## hydroxylated (101) face of α-cristobalite SiO2 with 4.9 OH nm⁻² present as single silanols, band of the O-H stretch of weakly hydrogen-bonded OH bonded to Si (the higher in wavenumber of 2 such; 2 modes per cell) at the reacting site before the step O-H* + SiMe3(OEt) → O-SiMe2(OEt)* + CH4, 1.6 nm² cell
GGA-PBEsol results
remark: not checked against measurements
infrared intensity (per cell, field normal to the surface): 2.6 km/mol

## bare (0001) surface of α-Al2O3, band of the antisymmetric deformation of CH3 bonded to N (mixed with the umbrella of CH3 bonded to N; 8 modes per cell) at the reacting site after the step SiMe2(NMe2)2 → SiMe2(NMe2)* + NMe2*, 1.4 nm² cell
r2SCAN+rVV10 results
remark: not checked against measurements; other bonds also changed, which the equation doesn't show; the product may have lower forms
infrared intensity (per cell, field normal to the surface): 24 km/mol